Simulation summary

When Cl⁻ formation from gaseous SiFCl3 by electron-induced ion-pair dissociation, leaving SiFCl2⁺ is calculated with r²SCAN-D4//ωB97X-D3(BJ) (remark: not checked against measurements), the 0 K thermochemical threshold energy is 9.39 eV. When an O atom (of a hydroxyl; neighbours Ga at 1.85 Å (which has 4 O), Ga at 1.94 Å (5 O); H at 0.969 Å; 0.97 Å from the defect) at interstitial H (charge -1; as a hydroxyl; nearest metals Ga at 2.4 Å, Ga at 2.4 Å, Ga at 2.8 Å, Ga at 3.0 Å and Ga at 3.3 Å) in amorphous Ga2O3 is calculated with LAK ΔSCF on r²SCAN geometries (remark: a learned potential made the glass; metals trap two of the electrons, and in HSE06 such forms are almost never as stable as charge +1; includes a lasting rearrangement of the glass; without the cell's charged background, about 0.2 eV higher per unit of positive charge), the O 1s chemical shift in binding energy, referenced to the average of all O sites in the defect-free film is 1.47 eV. When rock-salt MgO with 4 Ba for Mg in 16 formula units (one quasi-random cell, stress-free, space group P1, pseudocubic axes a ≤ b ≤ c, single domain at 0 K and fixed strain) is calculated with PBEsol (remark: the same calculation in r2SCAN+rVV10 missed its lab check; the rock-salt cell is probably only metastable; the rock-salt cell is partly reconstructed; r2SCAN+rVV10 misses the rise in permittivity seen in real (Be,Mg)O films), the smallest principal component of the static permittivity tensor is 13.5, the middle eigenvalue of the static dielectric tensor is 14.4 and the static relative permittivity εr (maximum principal value) is 19.2. When the gas-phase electron-impact dissociative ionization Sn(OAc) + e⁻ → OAc⁺ (rearranged) + Sn + 2e⁻ is calculated with PBE0-D3(BJ)//ωB97X-D3(BJ) (remark: not checked against measurements; an atom's spin-orbit lowering may be too small), the 0 K thermochemical threshold energy is 11.78 eV.